compound	system	theory	remark	ground-state q_Bader(Ti) [e]	Bader charge of Ti with the core hole (hole charge included) [e]	local spin moment m_s(Ti) in the ground state [μB]	Ti local magnetic moment (spin part, with core hole) [μB]	number of electrons gained by the adsorbate on core-hole formation from Bader analysis, which overestimates the charge transfer
TiN(100) (clean surface)	Ti atom (in C9H21O3Ti; bonded to 3 O, and to N of the surface) of the adsorbed product of the step Ti(OiPr)4 → Ti(OiPr)3* + OiPr*, surface coverage 0.86 nm⁻²	r2SCAN on r2SCAN+rVV10 geometries	not fully relaxed in its magnetic state; the product may have lower forms	1.78	1.46	0.00	-0.21	1.22